Simulation summary

With PBEsol on HSE06 geometries, we obtain for a defect pair of a substitutional Fe impurity at the Ga site and a substitutional Zn impurity at the Ga site in wurtzite gallium nitride (P6_3mc) (charge -1, spin 5/2, about Cs symmetry, nucleus: Ga with 4 N at 1.94 to 1.95 Å, 3.19 Å from the atom with the most spin, mean of 2 alike, the higher in isotropic coupling's size of 2 such) (remark: the isotropic part lacks core polarization) an isotropic ⁶⁹Ga hyperfine coupling a of 10.4 MHz and an axial ⁶⁹Ga hyperfine coupling b (A∥ = a + 2b) of 1.10 MHz.